First-principles data

At the r²SCAN+rVV10 level, PtSnS (Pca21) shows a density of 9.94 g cm⁻³, an energy relative to competing phases of -118 meV atom⁻¹ and an energy of cohesion of 4.90 eV atom⁻¹. Experiment gives PtSnS (orthorhombic) a density of 10.06 g/cm³ (X-ray density).
According to r²SCAN, hexagonal PbPdLu (P-62m) has a volume per atom of 21.7 Å³ per atom.
According to phonons alone in PBEsol, at 300 K, rhombohedral PtBa$_{2}$Na (R-3m) has an electron mean free path at room temperature of 7.3 nm.
At the r²SCAN level, Nb2O3BrCl3 (Pna21) shows a density of 3.11 g cm⁻³, an energy relative to competing phases of 11 meV atom⁻¹ and an energy of cohesion of 5.06 eV atom⁻¹.
At the r²SCAN level, CaHgSn2O6 (Pmn21) shows a density of 7.65 g cm⁻³, an energy relative to competing phases of 37 meV atom⁻¹ and an energy of cohesion of 4.47 eV atom⁻¹.
At the GGA-PBEsol level, cubic In$_{6}$CdCa (Fm-3m) (wavelength: 532, thickness: 10) shows a C* (CIE L*C*h) of 4, a solar absorptance α$_{s}$ (flat surface) of 13 %, a light transmittance τ$_{v}$ of a layer of thickness 10 nm under daylight illumination of 21 %, a width of the photon-energy range with indefinite permittivity of 0.00 eV and a reflectance contrast between polarisations at 532 nm of 0 points.
According to r²SCAN, hexagonal PbRhLa (P-62m) has a magnetic moment of 0.00 μ_B/atom.
According to r²SCAN+rVV10, Ca3Ge3H2 (Cmcm) has a volume per atom of 18.9 Å³ per atom.
At the GGA-PBE level, hexagonal TaCaP$_{2}$ (P6$_{3}$/mmc) shows a formation enthalpy of -0.92 eV atom⁻¹.
According to r²SCAN+rVV10, gamma′-GaSe (R-3m) has a density of 5.02 g cm⁻³, an energy relative to competing phases of -86 meV atom⁻¹ and an energy of cohesion of 3.54 eV atom⁻¹. In the lab, GaSe (hexagonal, P63/mmc) shows a density of 5.03 g/cm³.
According to r²SCAN, rhombohedral CsIBr$_{2}$ (cesium dibromoiodide) (R-3m) has a static relative permittivity of 8.2.
According to r²SCAN+rVV10, monoclinic TcO$_{2}$F$_{3}$ (P2$_{1}$/c) has a formation enthalpy of -1.92 eV atom⁻¹.
At the HSE level, monoclinic Hg$_{4}$Cl$_{3}$ (C2/m) shows a computed smallest direct band-gap energy E$_{g}$,dir of 2.55 eV.
According to at 0 K, r²SCAN, rhombohedral Zr$_{2}$GeWN$_{6}$ (R3) has a maximum r$_{ij}$^S of 4.67 pm/V, a maximum clamped electro-optic figure of merit n³r of 128.6 pm/V and a largest clamped electro-optic figure of merit n³r/ε with ε along the field of 3.04 pm/V.
According to r²SCAN+rVV10, sphene (calcium titanium silicate) (C2/c) has a density of 3.57 g cm⁻³, an energy relative to competing phases of -35 meV atom⁻¹ and an energy of cohesion of 6.65 eV atom⁻¹. In experiments on it, the density is 3.5 g/cm³ (titanite).
According to r²SCAN+rVV10, cubic CaTe$_{3}$ (Im-3m) has a density of 5.40 g cm⁻³, an energy relative to competing phases of 109 meV atom⁻¹, an energy of cohesion of 3.29 eV atom⁻¹ and a DOS at the Fermi level of 0.31 per eV per atom.